Simulation summary

When a surface Ti atom (bonded to 2 H and 8 Si, and to B of the adsorbate; level with the adsorbate-free surface's top heavy atom) beside intact adsorbed B2H6 on bare C54-TiSi2(001) (coverage 0.64 per nm²) is calculated with r²SCAN ΔSCF on r²SCAN+rVV10 geometries (remark: its lab check passed, but had no case like this; the thin slab distorts; the surface is metastable, as it has a lower form; at best metastable, as a reacted form is lower), the Ti 2p3/2 binding energy shift relative to the substrate peak is 0.45 eV, the initial-state component of the Ti 2p3/2 binding energy shift with respect to the substrate line is 0.80 eV and the final-state term of ΔEB(Ti 2p3/2) relative to the substrate peak is -0.35 eV.
When a surface Ti atom (bonded to 5 N, and to O of the adsorbate; 0.1 Å below the adsorbate-free surface's top heavy atom; one of 2 alike) beside intact adsorbed acetylacetone (enol) on clean TiN(100) slab (surface coverage 0.86 nm⁻²) is calculated with r²SCAN ΔSCF on r²SCAN+rVV10 geometries (remark: its lab check passed, but had no case like this), the Ti 2p3/2 binding energy shift relative to the substrate peak is 0.31 eV, the initial-state component of the Ti 2p3/2 binding energy shift with respect to the substrate line is 0.38 eV and the final-state term of ΔEB(Ti 2p3/2) relative to the substrate peak is -0.07 eV.
When a surface Ti atom (bonded to 5 O, and to N of the adsorbate; 1.0 Å below the adsorbate-free surface's top heavy atom) beside the adsorbed product of the step Hf(NMe2)4 → Hf(NMe2)3* + NMe2* on bare (110) surface of rutile TiO2 (surface coverage 0.87 nm⁻²) is calculated with HSE06 ΔSCF on r²SCAN+rVV10 geometries (remark: its lab check passed, but had no case like this; the product may have lower forms; less sure, as electrons probably drifted into a level that the hole pulls down; less sure for a transition metal in a compound), the Ti 2p3/2 binding energy shift relative to the substrate peak is -0.58 eV.